First-principles data

formula & space group & method & mean nearest-neighbour (NN) distance of hafnium for a coordination number of 11 [Å] \\
\hline
orthorhombic Hf$_2$ZrTi$_3$Sn$_3$ & Amm2, no. 38 & r²SCAN & 3.117 \\